## Ca₄Cu₃H₁₂ (space group Im3̄m)
isotropic Eliashberg theory in PBEsol results
superconducting critical temperature T_c from the isotropic Eliashberg equations: 0.4 K

## Th₂SnPo (space group R3m)
isotropic Eliashberg theory in PBEsol results
superconducting critical temperature T_c from the isotropic Eliashberg equations: 0.0 K

## Ti₃Al (space group P6₃/mmc)
isotropic Eliashberg theory in PBEsol results
superconducting critical temperature T_c from the isotropic Eliashberg equations: 0.0 K

## SnTa₂Se₄ (space group R3̄m)
isotropic Eliashberg theory in PBEsol results
superconducting critical temperature T_c from the isotropic Eliashberg equations: 6.7 K

## Mg3Pd2Bi (space group P4/mmm)
isotropic Eliashberg theory in PBEsol results
superconducting critical temperature T_c from the isotropic Eliashberg equations: 0.4 K

## Li₂PdP (space group F4̄3m)
isotropic Eliashberg theory in PBEsol results
superconducting critical temperature T_c from the isotropic Eliashberg equations: 4.5 K

## Ca₂GaSi₃ (space group P3m1)
isotropic Eliashberg theory in PBEsol results
superconducting critical temperature T_c from the isotropic Eliashberg equations: 7.5 K

## AgCdSb (space group F-43m)
isotropic Eliashberg theory in PBEsol results
superconducting critical temperature T_c from the isotropic Eliashberg equations: 1.1 K